Simulation summary

(0001)-oriented wurtzite AlN between shorted (110)-oriented chromium electrodes, 8 cation planes thick, bcc Cr strained to fit the film, abrupt single-domain model, at the interface that the polarization points toward | r²SCAN+rVV10 (remark: not checked against measurements) | areal density of Al(film)–Cr(electrode) contacts 26.0 per nm² | minimum Al(film)–Cr(electrode) interatomic distance d_min 2.63 Å | mean separation of film Al and electrode Cr atoms in contact across the interface 2.83 Å